First-principles data

At the EAM (force field) level, PtCu intermetallic [Pm-3m] (remark: doubtful: the cell is unstable against strain in DFT) shows an elastic tensor component C<sub>11</sub> of 182.7 GPa, an elastic tensor component C<sub>12</sub> of 186.7 GPa and an elastic tensor component C<sub>44</sub> of 90.74 GPa.

According to PET-OMat-S (machine-learned potential), the titanium iridium oxide TiIrO<sub>3</sub> [R3c] has an elastic tensor component C<sub>11</sub> of 214.8 GPa, an elastic tensor component C<sub>12</sub> of 195.2 GPa, an elastic tensor component C<sub>13</sub> of 214.2 GPa, an elastic tensor component C<sub>33</sub> of 284.2 GPa and an elastic tensor component C<sub>44</sub> of 4.14 GPa.

At the PET-OMat-S (machine-learned potential) level, fcc W (remark: doubtful: the cell is unstable against strain in DFT) shows an elastic tensor component C<sub>11</sub> of 74.42 GPa, an elastic tensor component C<sub>12</sub> of 373.5 GPa and an elastic tensor component C<sub>44</sub> of -64.74 GPa.

At the PET-OMat-S (machine-learned potential) level, FeSn<sub>8</sub> intermetallic [P-62m] shows an elastic tensor component C<sub>11</sub> of 39.92 GPa, an elastic tensor component C<sub>12</sub> of 69.96 GPa, an elastic tensor component C<sub>13</sub> of 41.59 GPa, an elastic tensor component C<sub>33</sub> of 66.58 GPa and an elastic tensor component C<sub>44</sub> of 17.14 GPa.

At the PBEsol level, Fe7Ge [I4/mmm] (remark: doubtful: the cell is unstable against strain in DFT) shows an elastic tensor component C<sub>11</sub> of 165.1 GPa, an elastic tensor component C<sub>12</sub> of 250.4 GPa, an elastic tensor component C<sub>13</sub> of 149.8 GPa, an elastic tensor component C<sub>33</sub> of 247.7 GPa and an elastic tensor component C<sub>44</sub> of 68.77 GPa.

According to MACE-MPA-0 (machine-learned potential), PbZrPI [R3m] (remark: doubtful: it relaxed to a cell whose proportions differ from the given one's by over 8%) has an elastic tensor component C<sub>11</sub> of 20.96 GPa, an elastic tensor component C<sub>12</sub> of 23.62 GPa, an elastic tensor component C<sub>13</sub> of 2.97 GPa, an elastic tensor component C<sub>33</sub> of 18.26 GPa and an elastic tensor component C<sub>44</sub> of 0.57 GPa.

According to PET-OMat-S (machine-learned potential), Co<sub>2</sub>AgCu<sub>3</sub> intermetallic [P4/mmm] (at the lattice parameters of Pt<sub>2</sub>AgCu<sub>3</sub>) has an elastic tensor component C<sub>11</sub> of 91.45 GPa, an elastic tensor component C<sub>12</sub> of 43.58 GPa, an elastic tensor component C<sub>13</sub> of 77.87 GPa, an elastic tensor component C<sub>33</sub> of 71.00 GPa and an elastic tensor component C<sub>44</sub> of 46.78 GPa.

At the r2SCAN level, the niobium silicide Nb<sub>8</sub>Si [I4/mmm] (remark: doubtful: the cell is unstable against strain in DFT) shows an elastic tensor component C<sub>11</sub> of 169.1 GPa, an elastic tensor component C<sub>12</sub> of 236.0 GPa, an elastic tensor component C<sub>13</sub> of 138.3 GPa, an elastic tensor component C<sub>33</sub> of 230.9 GPa and an elastic tensor component C<sub>44</sub> of 46.63 GPa.

According to r2SCAN, Rh2CoAs [I4/mmm] (remark: doubtful: the cell is unstable against strain in DFT) has an elastic tensor component C<sub>11</sub> of 20.31 GPa, an elastic tensor component C<sub>12</sub> of 415.2 GPa, an elastic tensor component C<sub>13</sub> of 172.1 GPa, an elastic tensor component C<sub>33</sub> of 302.7 GPa and an elastic tensor component C<sub>44</sub> of 75.73 GPa.

At the PBEsol level, BaAgZn<sub>6</sub> intermetallic [P4/mmm] (remark: doubtful: the cell is unstable against strain in DFT) shows an elastic tensor component C<sub>11</sub> of 93.89 GPa, an elastic tensor component C<sub>12</sub> of 23.47 GPa, an elastic tensor component C<sub>13</sub> of 51.62 GPa, an elastic tensor component C<sub>33</sub> of 76.25 GPa and an elastic tensor component C<sub>44</sub> of -34.74 GPa.

At the SevenNet-l3i5 (machine-learned potential) level, CdGa<sub>2</sub> intermetallic [I4/mmm] (at the lattice parameters of InGa<sub>2</sub>) (remark: doubtful: it relaxed to a cell whose proportions differ from the given one's by over 8%) shows an elastic tensor component C<sub>11</sub> of 20.52 GPa, an elastic tensor component C<sub>12</sub> of 32.98 GPa, an elastic tensor component C<sub>13</sub> of 28.94 GPa, an elastic tensor component C<sub>33</sub> of 35.96 GPa and an elastic tensor component C<sub>44</sub> of -2.32 GPa.

At the SevenNet-0 (machine-learned potential) level, Cr<sub>7</sub>Pb intermetallic [I4/mmm] (at the lattice parameters of Cr<sub>7</sub>Ga) shows an elastic tensor component C<sub>11</sub> of 304.2 GPa, an elastic tensor component C<sub>12</sub> of 231.2 GPa, an elastic tensor component C<sub>13</sub> of 202.3 GPa, an elastic tensor component C<sub>33</sub> of 110.3 GPa and an elastic tensor component C<sub>44</sub> of 44.01 GPa.

At the GFN1-xTB (tight binding) level, Ag<sub>5</sub>FBr<sub>4</sub> [I4/mmm] shows an elastic tensor component C<sub>11</sub> of 66.75 GPa, an elastic tensor component C<sub>12</sub> of 45.94 GPa, an elastic tensor component C<sub>13</sub> of 38.01 GPa, an elastic tensor component C<sub>33</sub> of 74.56 GPa and an elastic tensor component C<sub>44</sub> of -8.89 GPa.

According to PET-OMat-S (machine-learned potential), TaTiNi<sub>2</sub> intermetallic [P4/mmm] has an elastic tensor component C<sub>11</sub> of 259.5 GPa, an elastic tensor component C<sub>12</sub> of 112.0 GPa, an elastic tensor component C<sub>13</sub> of 145.6 GPa, an elastic tensor component C<sub>33</sub> of 226.6 GPa and an elastic tensor component C<sub>44</sub> of 47.71 GPa.

At the rev-vdW-DF2 level, VCu [Pm-3m] (remark: doubtful: the cell is unstable against strain in DFT) shows an elastic tensor component C<sub>11</sub> of 169.3 GPa, an elastic tensor component C<sub>12</sub> of 176.8 GPa and an elastic tensor component C<sub>44</sub> of 84.37 GPa.

At the PBEsol level, CaTiN2 [I-42d] (remark: doubtful: the cell is unstable against strain in DFT) shows an elastic tensor component C<sub>11</sub> of 254.9 GPa, an elastic tensor component C<sub>12</sub> of 77.66 GPa, an elastic tensor component C<sub>13</sub> of 97.62 GPa, an elastic tensor component C<sub>33</sub> of 81.53 GPa and an elastic tensor component C<sub>44</sub> of 63.23 GPa.

According to rev-vdW-DF2, the molybdenum fluoride MoF<sub>6</sub> [Im-3m] (under 6 GPa) has an elastic tensor component C<sub>11</sub> of 146.7 GPa, an elastic tensor component C<sub>12</sub> of 10.26 GPa and an elastic tensor component C<sub>44</sub> of -11.76 GPa.

At the PBEsol level, SrOsF6 [R-3] (remark: doubtful: the cell is unstable against strain in DFT) shows an elastic tensor component C<sub>11</sub> of 56.61 GPa, an elastic tensor component C<sub>12</sub> of 34.75 GPa, an elastic tensor component C<sub>13</sub> of 23.56 GPa, an elastic tensor component C<sub>33</sub> of 103.1 GPa and an elastic tensor component C<sub>44</sub> of -1.46 GPa.

At the SevenNet-l3i5 (machine-learned potential) level, Fe<sub>3</sub>Co<sub>4</sub>Sn<sub>2</sub> intermetallic [P-3m1] shows an elastic tensor component C<sub>11</sub> of 244.6 GPa, an elastic tensor component C<sub>12</sub> of 149.5 GPa, an elastic tensor component C<sub>13</sub> of 115.6 GPa, an elastic tensor component C<sub>33</sub> of 249.1 GPa and an elastic tensor component C<sub>44</sub> of 27.47 GPa.

According to MACE-MPA-0 (machine-learned potential), Sr<sub>2</sub>TeSe<sub>2</sub> [I4/mmm] has an elastic tensor component C<sub>11</sub> of 85.77 GPa, an elastic tensor component C<sub>12</sub> of 31.65 GPa, an elastic tensor component C<sub>13</sub> of 7.50 GPa, an elastic tensor component C<sub>33</sub> of 88.99 GPa and an elastic tensor component C<sub>44</sub> of -32.98 GPa.

At the MACE-MPA-0 (machine-learned potential) level, the yttrium nickel thallium germanide Y<sub>2</sub>Ni<sub>3</sub>TlGe<sub>4</sub> [P-4m2] shows an elastic tensor component C<sub>11</sub> of 132.8 GPa, an elastic tensor component C<sub>12</sub> of 57.46 GPa, an elastic tensor component C<sub>13</sub> of 79.16 GPa, an elastic tensor component C<sub>33</sub> of 165.9 GPa and an elastic tensor component C<sub>44</sub> of -58.31 GPa.

At the PBEsol level, Ni<sub>5</sub>Al intermetallic [P4/mmm] (remark: doubtful: the cell is unstable against strain in DFT) shows an elastic tensor component C<sub>11</sub> of 180.8 GPa, an elastic tensor component C<sub>12</sub> of 240.3 GPa, an elastic tensor component C<sub>13</sub> of 182.4 GPa, an elastic tensor component C<sub>33</sub> of 274.5 GPa and an elastic tensor component C<sub>44</sub> of 141.3 GPa.

According to LDA, Mo [I4/mmm] (remark: doubtful: the cell is unstable against strain in DFT) has an elastic tensor component C<sub>11</sub> of 403.4 GPa, an elastic tensor component C<sub>12</sub> of 247.9 GPa, an elastic tensor component C<sub>13</sub> of 197.5 GPa, an elastic tensor component C<sub>33</sub> of 363.6 GPa and an elastic tensor component C<sub>44</sub> of 38.84 GPa.

According to PET-OMat-S (machine-learned potential), Sc<sub>2</sub>Fe<sub>9</sub>Ga intermetallic [P4/mmm] has an elastic tensor component C<sub>11</sub> of 93.93 GPa, an elastic tensor component C<sub>12</sub> of 132.4 GPa, an elastic tensor component C<sub>13</sub> of 102.3 GPa, an elastic tensor component C<sub>33</sub> of 149.4 GPa and an elastic tensor component C<sub>44</sub> of 38.26 GPa.